First-principles data

formula	symmetry	case	method	result
ScIr2Ga4 intermetallic	R-3m, No. 166	neutral Vac(Ga) defect (11-fold site), periodic cell with 49 atoms	DFT-r2SCAN	near-Fermi-level density of states (DOS, window half-width ≈ 0.4 eV) 0.421 states/eV per atom
AgAu3Sb (silver gold antimonide)	C2/c, No. 15	-	r2SCAN-L	calculated VBM–CBM gap 0.00 eV